First-principles data

formula; space group; system; functional; remark; result
Mo₂W₃Nb₄; P3̄m1; (101̄0)-oriented surface, 7.8-Å-thick slab; r2SCAN; doubtful; density of electronic states g(E) within roughly 0.2 eV on either side of the Fermi level 0.875 states/eV per atom
MoTa₅N₆; P31m; arsenic substituting for nitrogen (As_N) (next to 5 Ta), on 1 of 18 sublattice sites; r2SCAN; doubtful: two programs disagree under PBEsol; substitutional energy 6.1 eV
Ag₃RhCa₄; R3̄m; iron substituting for rhodium (Fe_Rh), on 1 of 4 sublattice sites; SevenNet-0 (machine-learned potential); -; substitutional energy 2.2 eV
InSc₂Se; R3̄m; -; r2SCAN; -; enthalpy of formation -1.2 eV per atom
CoRh₄; R3̄m; (101̄1)-oriented surface, 9.2-Å-thick slab; r2SCAN; doubtful; work function Φ 4.7 eV
CsBr₂; I4/mmm; (100)-oriented surface, 12.2-Å-thick slab; HSE06; -; ionisation energy 5.9 eV
GaYN₂; P3m1; -; rSCAN; doubtful; mh* (harmonic average over directions) 1.641 m_e
ordered Sn₀.₇₅Ge₀.₂₅S₀.₇₅Se₁.₂₅; Pm; tellurium substituting for selenium (Te_Se) (site 1 of 5), on 1 of 10 sublattice sites; TASK; -; "calculated width of the largest electronic gap close to EF 0.551 eV; calculated occupied-unoccupied gap 0.551 eV"